| compound | space group | system | method | result |
|---|---|---|---|---|
| monoclinic Mg2Hg4S2Te3Se | Cm, #8 | - | MACE-MPA-0 (machine-learned potential) | transverse speed of sound in a polycrystal 1.487 km/s; elastic Debye temperature 157.6 K |
| TiRu3O8 | P2/m | neutral O vacancy (site 1 of 4), 48-atom cell | HSE03 | density of states within about 0.4 eV of the Fermi level 0.266 states/eV per atom |